First-principles data

At the rev-vdW-DF2 level, Si2Cl6 adsorbed on Si-terminated tetragonal MoSi2(112) shows a ZPE change on adsorption of 0.02 eV, an adsorbate net charge from Bader charge analysis of -0.08 e, an adsorption-induced work function shift Δφ for a surface area of 1.24 nm² per adsorbate of -0.10 eV and a wavenumber of the stiffest harmonic adsorbate mode of 584 cm^-1. According to r2SCAN+rVV10, the reaction O-H* + HfCpCl3 → O-HfCl3* + CpH (HfCpCl3 = trichloro(cyclopentadienyl)hafnium) at a full inhibitor layer of bis(dimethylamino)dimethylsilane (bound by SiMe2(NMe2)2 + H* → SiC4H12N* + C2H7N; 1.7 per nm²), less one molecule per cell, on a-HfO$_{2}$ slab with 6.7 surface OH per nm² (1.19 nm² cell) (remark: an unconfirmed saddle; one patch of a glass that a learned potential made; other bonds change too) has a H–C distance between the reacting atoms in the transition state of 2.98 Å, a Hf–O distance between the reacting atoms in the transition state of 2.90 Å, an O–H distance between the reacting atoms in the transition state of 0.96 Å, a reacting Hf-C distance at the transition state, shortest of 5 of 2.54 Å and a largest of 5 reacting Hf–C interatomic distances at the saddle point of 2.57 Å. At the DFT-PBEsol level, wurtzite AlN with Mg on 8.33% of the cation sites and V on 4.17% of the cation sites (stress-free, one quasi-random Al42Mg4V2N48 cell, single domain) (remark: not checked against measurements) shows a piezoelectric tensor element e33 of 1.64 C/m2, a piezoelectric tensor element e31 of -0.61 C/m2, a piezoelectric tensor element e15 of -0.31 C/m2 and a clamped-film piezoelectric coefficient e$_{31}$,f of -1.20 C/m2. According to RPBE, the Mo vacancy on bcc Mo(110) (in a larger cell of 126 sites, ideal cut) (remark: not checked against measurements) has a bulk-referenced formation energy of 1.38 eV.